the gas-phase dissociation n-C3F7OCH3⁺ (in loosely held pieces) → CH3OCFCF2CF3⁺ + F, parent molecule: heptafluoropropyl methyl ether | ωB97M-V//ωB97X-D3(BJ) (remark: not checked against measurements) | dissociation energy at 0 K: 1.58 eV